Task: estimate the GGA-PBEsol result for antipolar orthorhombic (Pbca) ZrO2 with La on 6.25% of the cation sites, Ge on 3.12% of the cation sites and compensating vacancies on 1.56% of the O sites (stress-free, one quasi-random Zr29La2GeO63 cell) (remark: not checked against measurements).
Answer: shortest edge of the pseudocubic cell 5.051 Å, middle edge of the pseudocubic cell 5.105 Å and longest edge of the pseudocubic cell 5.255 Å

Task: estimate the r2SCAN meta-GGA result for P42/nmc ZrO2 containing 1.56% uncompensated V_O per O site (clamped to the polar phase's (111) plane at +2% biaxial strain, in its own lowest orientation, Zr32O63 cell) (remark: not checked against measurements; the tetragonal cell is distorted, and is tetragonal only on average).
Answer: shortest edge of the pseudocubic cell 5.123 Å, middle edge of the pseudocubic cell 5.130 Å and longest edge of the pseudocubic cell 5.260 Å

Q: What does DFT-LDA give for the tetragonal (P42/nmc) phase of ZrO2 doped with Lu on 6.25% of cation sites, with 1.56% of the O sites vacant for charge compensation (clamped to the polar phase's (001) plane at -2% biaxial strain, in its own lowest orientation, one quasi-random Zr30Lu2O63 cell) (remark: not checked against measurements)?
A: The shortest edge of the pseudocubic cell is 4.926 Å, the middle edge of the pseudocubic cell is 5.073 Å and the longest edge of the pseudocubic cell is 5.111 Å.

Q: What does r2SCAN+rVV10 give for Ba-doped monoclinic Hf0.5Zr0.5O2 (P21/c) with Ba on 3.12% of cation sites and charge-compensating vacancies on 1.56% of O sites (clamped to the polar phase's (001) plane at +2% biaxial strain, in its own lowest orientation, one quasi-random Zr16Hf15BaO63 cell) (remark: not checked against measurements)?
A: The shortest edge of the pseudocubic cell is 5.143 Å, the middle edge of the pseudocubic cell is 5.147 Å and the longest edge of the pseudocubic cell is 5.377 Å.